Calculated properties

| formula | space group | system | method | remark | result |
|---|---|---|---|---|---|
| Li2SnN2 | P-3m1 | - | GGA-PBEsol | - | lattice parameter a 3.257 Å; c-axis lattice parameter 5.441 Å; density ρ 5.336 g/cm³; average distance from each atom to its closest neighbor 2.093 Å; min. internuclear distance 2.054 Å |
| Ca2MoO8W | No. 5 | Y_Ca defect (site 1 of 2), 1/4 substitution | GGA-PBE | - | lattice parameter a 7.447 Å; b 11.39 Å; c-axis lattice parameter 5.263 Å; average distance from the impurity site to the 8 nearest atoms 2.395 Å; relative change in volume per atom -2.173 % |
| In5P3Sb2 (100) surface | No. 44 | 6.5 Å thick film | r2SCAN+D3(BJ) | doubtful: it includes the strain energy of another functional's geometry | surface energy 0.70 J/m² |
| berndtite (S2Sn) | No. 164 | Hf_Sn defect, (0001)-oriented, in-plane biaxial strain of -2.4%, 1 of 9 sites doped | PBE+D3(BJ) | - | lattice parameter a 3.579 Å; c-axis lattice parameter 5.911 Å; average distance from the impurity site to the 6 nearest atoms 2.551 Å; relative change in volume per atom 0.208 % |